Simulation summary

With MACE-MPA-0 (machine-learned potential), we obtain for monoclinic Sr$_{4}$HfPbO$_{8}$ [P2/m, #10] a shear modulus (VRH average) of 49.99 GPa, an aggregate Young's modulus Y (VRH) of 128.9 GPa, a highest zone-center phonon frequency of the computed cell of 611.8 cm-1, a ΔE$_{mix}$ vs. Pbam Sr$_{2}$HfO$_{4}$ and Pbam Sr$_{2}$PbO$_{4}$ of 6.499 meV per atom, a ν (Hill average) of 0.290 and an isotropic aggregate V$_{P}$ of 5.075 km/s.